First-principles data

a-Ga-Zn-O (cation ratio Ga:Zn = 1:2), O atom (bonded to 1 Ga and 3 Zn; 2.95 Å from the defect) at interstitial H (charge +1; as a hydroxyl; nearest metals Ga at 2.4 Å, Zn at 2.5 Å, Zn at 2.5 Å, Zn at 2.7 Å and Zn at 2.7 Å) | HSE06 on r2SCAN geometries (remark: such values missed their lab check; a learned potential made the glass; includes a lasting rearrangement of the glass) | ¹⁷O C_Q 2.78 MHz
a-In-Zn-O (cation ratio In:Zn = 5:1), O atom (bonded to 3 In and 1 Zn; 3.90 Å from the defect) at interstitial H (charge -1; as H on metal; nearest metals In at 1.8 Å, In at 2.3 Å, In at 2.5 Å, In at 3.1 Å and In at 3.1 Å) | DFT-r2SCAN (remark: not checked against measurements; a learned potential made the glass; usually not the lowest form at this charge; includes a lasting rearrangement of the glass; without the cell's charged background, about 0.2 eV higher per unit of positive charge; with the core hole its sign may differ) | initial-state oxygen 1s core-electron binding energy minus its mean value in the film without defects 0.27 eV | initial-state O 1s core-level binding energy shift relative to the same atom in the defect-free structure -0.04 eV
O vacancy holding one H in amorphous In-Sn oxide (In:Sn = 1:1), mean over sites | DFT-r2SCAN (remark: a learned potential made the glass; not checked against measurements; leaves out levels buried in the valence band, so may be too shallow; some of its traps are shallow in r2SCAN, and may ionise in a larger cell) | E$_{KS}$ − E$_{CBM}$ for the filled defect level, q = -1 -0.01 eV
baddeleyite-type hafnium dioxide, Hf-site In next to Hf-site Si, charge 0, spin 1/2, about C1 symmetry, nucleus: O with 1 Si at 1.83 Å and 2 Hf at 2.11 Å, 2.48 Å from the atom with the most spin | DD-PBE0 on HSE06 geometries (remark: a lower, rearranged state exists) | ¹⁷O isotropic hyperfine coupling constant -2.70 MHz | anisotropic ¹⁷O hyperfine coupling constant b (A∥ = a + 2b) -3.26 MHz | ¹⁷O NQCC -2.86 MHz | Voronoi spin population of the atom 0.017 electrons
the reaction CH3CH2CH2CH3* → CH3CH2CH2CH2* + H* on Co/Si-terminated CoSi2(110) | RPBE//rev-vdW-DF2 (remark: the reactant is unbound in this method, so this means little) | reaction barrier measured from the adsorbed reactant 1.16 eV
reaction Ti(N(CH3)2)Cl* → TiCl* + N(CH3)2* on Si/Ti-terminated C54-TiSi2(131) (axes a < b < c) | optB88-vdW//rev-vdW-DF2 (remark: this method puts whole depositions too far uphill) | surface reaction energy ΔE, each adsorbate in its own cell 1.07 eV
rhombohedral LaAlO3 (R-3c), Cu on Al's site, net spin 1 μB at charge -1 and 0 μB at charge -2 | DFT-HSE06 (remark: such values missed their lab check) | PL band width W(0 K) for hole capture by the -2 state 0.50 eV
Zn-doped Ge (Fd-3m, 3.4×10²⁰ cm⁻³, 0.781 at.% substitutional Zn), periodic array of neutral dopants, at the undoped r2SCAN lattice, no spin-orbit coupling, conduction band edge taken at L | DFT-r2SCAN (remark: the same calculation in HSE06 missed its lab check; the mass is rough, as the band is strongly mixed) | optical m* for p-type carriers 0.302 m_e | unscreened plasma frequency 1.77 eV
clean h-La$_{2}$O$_{3}$(0001) surface, band of the La-O stretch of O bonded to Hf and two La (mixed with the Hf-Cl stretch of Cl bonded to Hf; one mode per cell) at the reacting site after the step HfCl4 → HfCl3* + Cl*, 1.2 nm² cell | r2SCAN+rVV10 (remark: not checked against measurements; other bonds also changed, which the equation doesn't show; the product may have lower forms; less sure, as it couples to atoms that were held) | I$_{IR}$ per cell (E ⊥ surface) 0.0 km/mol
threefold-coordinated Ge atom bonded to two Ge and one O, close to the GeO$_{2}$/Ge(001) interface, 0.9 Å into the Ge from interface 1, total charge 0, reaction: Ge• + HF → Ge-F + H | r2SCAN+rVV10 (remark: one path at one site in one model; a route with other bond changes is lower; an end point may not be fully relaxed; the climb out of an intermediate well exceeds this barrier; more than one step, with one saddle converged; the path dips below its end; not checked against measurements) | barrier height for the reverse reaction 0.15 eV
Al/W co-substituted Pca2₁ ZrO$_{2}$ (Al on 6.25% of cation sites, W on 3.12% of cation sites), stress-free, one quasi-random Zr29Al2WO64 cell, uniform polarization reversal with oxygen crossing the cation planes, through Pbcm | r2SCAN+rVV10 | transition-state volume per cation 32.63 Å^3 | computed energy band gap (at the transition state) 2.91 eV
diamond (Fd-3m) with Te on 1.56% of the C sites (2.8×10²¹ cm⁻³), periodic array of neutral dopants, at the undoped r2SCAN lattice, site symmetry 3m, no spin-orbit coupling | HSE06 on r2SCAN geometries (remark: not checked against measurements; another form is close in energy, and other methods may prefer it) | computed ⟨E⟩ − E$_{v}$ of the impurity band in the bandgap 4.06 eV | computed lower edge of the in-gap impurity band relative to the VBM 3.56 eV | computed maximum energy of the in-gap impurity band (IB), referenced to E$_{v}$ 4.25 eV | fractional occupation of the impurity band in the band gap 100 % | in-gap IB weight on Te 37 % | weight on the first coordination shell of Te of the impurity band (IB) within the bandgap 33 %
gaseous Sc(NEtMe)2(OH), name: bis(ethylmethylamido)(hydroxo)scandium | PBE0-D3(BJ)//ωB97X-D3(BJ) (remark: not checked against measurements) | IE_v 7.20 eV | IE_ad (rearranged cation structure) 6.67 eV | adiabatic electron affinity 0.32 eV | vertical electron detachment energy of the anion 0.63 eV
pre-reaction complex of the gas-phase ligand exchange Nb(CH$_{3}$)$_{3}$Cl$_{2}$ + Zn(C$_{2}$H$_{5}$)$_{2}$ → Nb(C$_{2}$H$_{5}$)(CH$_{3}$)$_{2}$Cl$_{2}$ + Zn(C$_{2}$H$_{5}$)(CH$_{3}$), singlet | ωB97X-D3(BJ) | Zn-C bond distance (bond that forms during the reaction) 3.26 angstrom | Zn-C Mayer bond order (bond formed by the reaction) 0.03
cubic boron nitride, B-site Cu, net spin 2 μB at charge 0 and 1 μB at charge -1, in a metastable form at charge 0 | HISS | mass-weighted lattice relaxation ΔQ between the 0 and -1 charge states 0.73 amu^½ Å | largest atom displacement on changing charge state, 0/-1 0.07 angstrom
dimerized Ge(100)-(2×1) surface with one Cl per dimer atom, after 6.3 O/nm² are adsorbed, reaction H2O(g) → O(surface) + H2(g), 1.28 nm² cell | rev-vdW-DF2//r2SCAN+rVV10 (remark: r2SCAN+rVV10 missed its lab check on metals; a rebuilt layer, which a real surface needn't reach) | average reaction energy from zero to this coverage 0.03 eV
wurtzite-type ZnO with sodium substituted on 16.7% and yttrium on 16.7% of the cation sites, stress-free, one quasi-random Zn32Na8Y8O48 cell | r2SCAN+rVV10 | CN_eff(Zn) 3.9 | average length of bonds to Zn 1.976 angstrom | CN_eff(Na) 4.0 | average length of bonds to Na 2.236 angstrom | CN_eff(Y) 4.5 | average length of bonds to Y 2.188 angstrom
amorphous Ga-Zn oxide (Ga:Zn = 1:1), Ga atom (bonded to 4 O; 3.85 Å from the defect) at interstitial H (charge -1; as a hydroxyl; nearest metals Zn at 2.2 Å, Ga at 2.5 Å, Zn at 2.5 Å, Zn at 2.7 Å and Ga at 3.0 Å) | DFT-r2SCAN (remark: such values missed their lab check; a learned potential made the glass; metals trap two of the electrons) | quadrupole interaction constant C_Q of the ⁷¹Ga nucleus -14.1 MHz | EFG asymmetry parameter η 0.83
bare (0001) face of beta-Si$_{3}$N$_{4}$, C atom (in CHO; bonded to H and O, and to N of the surface) of reacted HCOOH (split into OH (on Si) and CHO (on N and Si)), coverage 0.67 per nm² | r2SCAN on r2SCAN+rVV10 geometries (remark: the surface is metastable, as it has a lower form; other products may be lower; less sure, as electrons probably drifted into a level that the hole pulls down) | Bader charge on C in the core-hole state, including the charge of the hole 0.14 e | change in adsorbate Bader electron population from the ground state to the core-hole state (overestimates electron transfer) 1.38
Hf-doped GaN (P63mc, 2.78% of Ga sites substituted, 1.2×10²¹ cm⁻³), periodic array of neutral dopants, at the undoped r2SCAN lattice, no spin-orbit coupling | DFT-r2SCAN (remark: the same calculation in HSE06 missed its lab check) | rigid-band blue shift of the absorption edge of the undoped host at the same electron density 1.526 eV | electron effective mass from the plasma frequency (undoped host, rigid bands, same n) 0.463 m_e | unscreened plasma frequency ħω_p (rigid-band model of the undoped host, same electron density) 1.91 eV
c-boron phosphide, B-site Ba, in the growth that favours it most, with chemical potentials relative to the elements of -1.81 eV for Ba and -0.28 eV for B | r2SCAN with HSE06 band edges (remark: not converged with the cell's size; not checked against measurements) | defect formation energy of the +1 charge state for E$_{F}$ at the valence band edge 10.20 eV | defect formation energy of the 0 charge state for E$_{F}$ at the valence band edge 10.76 eV | defect formation energy of the -1 charge state for E$_{F}$ at the valence band edge 11.99 eV | formation energy for E$_{F}$ in the middle of the band gap 10.76 eV
a layer of atomic F on the Si-terminated ZrSi2(021) surface, axes c < a < b, 9.8 F atoms/nm² | BEEF-vdW on rescaled rev-vdW-DF2 geometries (remark: the same calculation in rev-vdW-DF2 missed its lab check on pure metals) | average F adsorption energy referenced to gaseous HF less half a H$_{2}$ molecule, negative if exothermic -1.25 eV
aqueous-phase HF attack cleaving the Ge–N linkage of the GeF$_{3}$-NH$_{2}$ cluster representing an oxidized germanium nitride surface, 3 further explicit waters, etchant at 1 mol/L, associative path | ωB97M-V/C-PCM//B3LYP-D4 (remark: this method missed its lab check; no saddle was found, so a constrained structure stands in for it) | ΔG‡(TS1) relative to separated reactants (Ge–F formation + 2 H transfers, 25 °C) 30.8 kJ mol⁻¹
alpha-aluminium oxide (R$\bar{3}$c), Al-site Ga next to a vacancy on the O sublattice, net spin 0 μB at charge +2 and 1 μB at charge +1, in a metastable form at charge +1 | DFT-HSE06 (remark: one charge is never the lowest (negative U); such barriers missed their lab check, and real ones can be far lower) | electron capture barrier E$_{b}$ (classical, CCD, initial charge state q = +2) 1.84 eV | Marcus electron-capture barrier, q = +2 1.61 eV | classical barrier for hole capture at charge state +1 (configuration-coordinate diagram) 0.72 eV | Marcus barrier for valence-band hole capture by the +1 charge state 0.63 eV